Calculated properties

r2SCAN-L predicts that hafnium incorporated on the tantalum sublattice (HfTa) in ScTa2Al4 (space group I4/mmm) (sublattice concentration 1/8) has a density of states within about 0.4 eV of the Fermi level of 0.499 states/eV per atom.

HSE06 predicts that the neutral krypton interstitial (Kr_i) in ordered Zr2Ge0.5Si0.5 (space group P4/mcc) (calculated in a cell of 24 atoms) has a density of states within about 0.4 eV of the Fermi level of 0.373 states/eV per atom.

GGA-PBEsol predicts that a neutral molybdenum antisite on the sulfur site (MoS) (next to 2 Mo and 1 Ti) in a sheet of TiMoReS6 (calculated in a cell of 27 atoms) has a density of states within about 0.4 eV of the Fermi level of 0.224 states/eV per atom.

HSE03 predicts that Mg8In (space group I4/mmm) has a density of states within about 0.4 eV of the Fermi level of 0.358 states/eV per atom.

r²SCAN predicts that a neutral barium-site vacancy (VBa) (site 2 of 2) in Ba2AuSi (space group R3m) (calculated in a cell of 28 atoms) has a density of states within about 0.4 eV of the Fermi level of 0.612 states/eV per atom.

HSE06 gives neutral interstitial aluminum (Al_i) in La2Ir3PdAl4 (space group P-4m2) (calculated in a cell of 40 atoms) a density of states within about 0.4 eV of the Fermi level of 0.482 states/eV per atom.

HSE06 predicts that triclinic iridium ditelluride has a density of states within about 0.4 eV of the Fermi level of 0.311 states/eV per atom.

GGA-PBEsol predicts that a neutral thallium-site vacancy (VTl) in B2 SmTl (calculated in a cell of 32 atoms) has a density of states within about 0.4 eV of the Fermi level of 4.372 states/eV per atom, a spin polarisation near the Fermi level of 85.64 % and a largest spin moment on one atom of 5.761 μB.

rSCAN predicts that PdGa5 (space group I4/mcm) (remark: doubtful) has a density of states within about 0.4 eV of the Fermi level of 0.221 states/eV per atom.

HSE06 predicts that CaRuIrSi2 (space group I-4m2) has a density of states within about 0.4 eV of the Fermi level of 0.333 states/eV per atom.

r2SCAN+SOC gives cadmium incorporated on the zinc sublattice (CdZn) in W2Ir3Zn (space group P4/mmm) (sublattice concentration 1/4) a density of states within about 0.4 eV of the Fermi level of 0.497 states/eV per atom.

HSE06 gives Sr3Mg3In8 (space group Immm) a density of states within about 0.4 eV of the Fermi level of 0.295 states/eV per atom.

r²SCAN predicts that carbon incorporated on the nitrogen sublattice (CN) in Sc2AlN (space group P63/mmc) (doped with 25% carbon) has a density of states within about 0.4 eV of the Fermi level of 0.495 states/eV per atom.

HSE06 gives Ti6Zn5CoN2 (space group Imma) (far pair) a density of states within about 0.4 eV of the Fermi level of 0.512 states/eV per atom.

r²SCAN gives FePt4 (space group R-3m) a density of states within about 0.4 eV of the Fermi level of 0.952 states/eV per atom, a spin polarisation near the Fermi level of -10.98 % and a largest spin moment on one atom of 3.215 μB.

r²SCAN predicts that Y3AuZn2AlGa2 (space group Amm2) has a density of states within about 0.4 eV of the Fermi level of 0.428 states/eV per atom and an energy of mixing from Y3AuZn2Al3 and Y3AuZn2Ga3 in the P-62m structure of -3.704 meV/atom.

r²SCAN predicts that TiAuAl2 (space group P4/mmm) has a density of states within about 0.4 eV of the Fermi level of 0.444 states/eV per atom.

r²SCAN gives Si2CGe (space group Pm) a density of states within about 0.4 eV of the Fermi level of 0.098 states/eV per atom.

WC predicts that calcium incorporated on the yttrium sublattice (CaY) in YZrCo2 (space group P4/mmm) (sublattice concentration 1/8) has a density of states within about 0.4 eV of the Fermi level of 0.725 states/eV per atom, a spin polarisation near the Fermi level of 1.57 %, a net spin moment of the cell of 8.896 μB and a largest spin moment on one atom of 0.830 μB.

WC predicts that Ru2Ni2Cu3 (space group R3m) has a density of states within about 0.4 eV of the Fermi level of 1.060 states/eV per atom.

r2SCAN+D3(BJ) gives ordered PtS0.6SeTe0.4 (space group P3m1) a density of states within about 0.4 eV of the Fermi level of 0.227 states/eV per atom.

GGA-PBEsol gives Heusler MnCo2Si (space group Fm-3m) a density of states within about 0.4 eV of the Fermi level of 0.379 states/eV per atom, a spin polarisation near the Fermi level of 64.57 % and a largest spin moment on one atom of 2.914 μB. In experiments on it, the ordered moment is 3.6 μB (L21, for Mn).

LDA predicts that zinc incorporated on the copper sublattice (ZnCu) (next to 7 Al and 7 Cu) in Cu4Al3 (space group R-3) (doped with 12.5% zinc) has a density of states within about 0.4 eV of the Fermi level of 0.279 states/eV per atom.

r2SCAN+SOC gives ScTiIr (space group Pnma) a density of states within about 0.4 eV of the Fermi level of 0.881 states/eV per atom.